DFT results

Task: estimate the HSE06 result for a Hf atom (bonded to 6 O at 2.00 to 2.70 Å and 1 H at 2.00 Å; bonded to the added H; 0.8 Å into the orthorhombic Hf0.5Zr0.5O2 from the interface) at an O vacancy with added H (charge 0; spin moment 1 μB; 0.7 Å into the orthorhombic Hf0.5Zr0.5O2 from the interface) in a stack of orthorhombic Hf0.5Zr0.5O2(100) on amorphous SiO2 (remark: one small model of the interface; the alloy is an ordered stand-in).
Answer: intrinsic-atomic-orbital (IAO) charge of Hf (ground state) 1.57 e